{"compound": "amorphous In-Ga-O with In:Ga = 3:1", "system": "In atom (with a share of the trapped electrons; neighbours O at 2.11, 2.13, 2.23, 2.31 and 2.38 Å; nearest metal Ga at 2.78 Å; 1.95 Å from the defect) at an O vacancy (charge 0; the missing O was bonded to 2 In and 1 Ga; nearest metals Ga at 1.6 Å, In at 2.0 Å, In at 2.6 Å, In at 2.9 Å and In at 3.7 Å)", "method": "r²SCAN", "remark": "such values missed their lab check, which had only other elements; a learned potential made the glass", "quadrupole coupling C_Q of ¹¹⁵In [MHz]": 260, "field-gradient asymmetry η": 0.57}
{"compound": "gas-phase dissociative electron attachment e⁻ + Cu(OiPr) → Cu + OiPr⁻", "method": "PBE0-D3(BJ)//ωB97X-D3(BJ)", "remark": "not checked against measurements", "thermochemical threshold energy at 0 K [eV]": 0.78}
{"compound": "O vacancy near the interface of monoclinic HfO2(001) on amorphous SiO2", "system": "6.0 Å into the amorphous SiO2 from interface 1, total charge 0, reaction: Si-Si + a free H atom → Si• + H-Si, or a bridge of H", "method": "r2SCAN + transition-state theory with a kT/h prefactor", "remark": "one path at one site in one model; not checked against measurements", "log10 of the zero-point-corrected reverse rate per second (at 125 °C)": 5.9, "log10 of the zero-point-corrected reverse rate per second (at 400 °C)": 9.0}
{"compound": "pair of neutral Ag and Lu atoms in vacuum", "system": "lowest-lying state found, measured from the free-atom dissociation limit", "method": "scalar-relativistic MP2", "remark": "not checked against measurements", "interaction energy (1.4 Å apart) [eV]": 36.73, "interaction energy (1.5 Å apart) [eV]": 23.30, "interaction energy (1.6 Å apart) [eV]": 14.47, "interaction energy (1.8 Å apart) [eV]": 4.964, "interaction energy (2 Å apart) [eV]": 0.764, "interaction energy (2.2 Å apart) [eV]": -1.156}
{"compound": "surface reaction between Al(CH3)2* and MoOCl4* giving Al(CH3)2Cl* and MoOCl3* on molybdenum (110)", "method": "rev-vdW-DF2", "remark": "this method puts whole depositions too far uphill", "reaction energy (each species adsorbed separately) [eV]": -0.63}
{"compound": "SiOCH model surface of methylated a-SiO2 (2.8 Si-CH3/nm², 1.4 OH/nm²)", "system": "reaction O-[C3H9Si]* + HfCl4 → O-HfCl3* + [C3H9Si]Cl at a full inhibitor layer of (dimethylamino)trimethylsilane (bound by SiMe3(NMe2) + H* → SiC3H9* + C2H7N; 0.7 per nm²), at a gas pressure of 10 Pa, in a 1.45 nm² simulation cell", "method": "transition-state theory on optB88-vdW//r2SCAN+rVV10", "remark": "not checked against measurements; one patch of a glass that a learned potential made; the slab may have a lower form; with estimated vibrations", "log10 of the net rate per site in s⁻¹, ignoring competing reactions (150 °C)": -9.6, "log10 of the net rate per site in s⁻¹, ignoring competing reactions (250 °C)": -7.8, "log10 of the net rate per site in s⁻¹, ignoring competing reactions (350 °C)": -6.5}
{"compound": "transition state of the gas-phase silylation Al(CH3CH(CH3)O)(CH3)2 + Si2H6 → Al(SiH3)(CH3)2 + SiH3OCH(CH3)2", "system": "S = 0 pathway", "method": "ωB97X-D3(BJ)", "magnitude of the imaginary frequency [cm-1]": 244, "Al-Si distance (additional bond between the two reactants) [Å]": 2.85, "Al-Si Mayer bond order (additional bond between the two reactants)": 0.16, "total Hirshfeld charge on the first reactant's atoms [e]": 0.05}
{"compound": "wurtzite AlN co-doped with Mg (16.7% of cation sites) and Ti (16.7% of cation sites)", "system": "(0001) film, equibiaxial strain -2%, one SQS realization, cell contents Al32Mg8Ti8N48", "method": "r2SCAN+rVV10", "mean Bader charge of Al [e]": 2.50, "mean Bader charge of Mg [e]": 1.69, "mean Bader charge of Ti [e]": 2.03, "mean Bader charge of N [e]": -2.29}